Calculated properties

* rock-salt SnSb (space group Fm-3m): r²SCAN + Boltzmann transport with electron-phonon scattering (remark: this method missed its lab check; without dispersion, so weakly bound layers or chains may lie too far apart; the phonons aren't converged) intrinsic (phonon-limited) resistivity ρ at 295 K 10.6 micro-ohm cm, electron mean free path at 295 K, ρλ/ρph 9.33 nm
* product complex of the gas-phase reaction Si(CH3)2(N(CH3)2)2 + HOSiH2OSiH2OH → Si(CH3)2(N(CH3)2)(OSiH2OSiH2OH) + HN(CH3)2, singlet; path: proton relay through the neighboring OH; second reactant: a molecular model of a pair of neighbouring silanols; surface modeled: silica: ωB97M-V//ωB97X-D3(BJ) (remark: not checked against measurements) enthalpy relative to the separated reactants at 298 K -122.9 kJ mol⁻¹
* α-Ga2O3 (space group R-3c), Sb on Ga's site, charge +2, no free-carrier scattering, 1e20 defects/cm³: HSE06 (partly with r²SCAN force constants) + T-matrix and Boltzmann transport (remark: the same calculation in r2SCAN missed its lab check on dopants that give free carriers; the defect's scattering is probably a little low) defect contribution to the mean phonon scattering rate at 1.5 THz 0.69 ns⁻¹, defect contribution to the mean phonon scattering rate at 2 THz 2.6 ns⁻¹, defect contribution to the mean phonon scattering rate at 3 THz 24 ns⁻¹, defect contribution to the mean phonon scattering rate at 4 THz 62 ns⁻¹, defect contribution to the mean phonon scattering rate at 6 THz 49 ns⁻¹, defect contribution to the mean phonon scattering rate at 8 THz 100 ns⁻¹
* NH₂/H-terminated Si(100)-(2×1) (one of each per dimer, all NH₂ on the same side of the dimer row), gain peak (mostly the symmetric N-H stretch of weakly hydrogen-bonded NH2 bonded to Si) in the infrared difference spectrum (after less before, reacting groups only, field normal to the surface, 20 cm-1 line width) of the step N-H* + MoO2Cl2 → N-MoO2Cl* + HCl, A_cell = 1.2 nm²: r²SCAN+rVV10 (remark: the product may have lower forms) harmonic frequency 3503 1/cm